First-principles data

| Compound | Space group | Functional | Index of refraction | Δn |
|---|---|---|---|---|
| orthorhombic Sr4CoTaO8 | #65 | r2SCAN, of the electrons alone, at long wavelengths | 2.140 | 0.051 |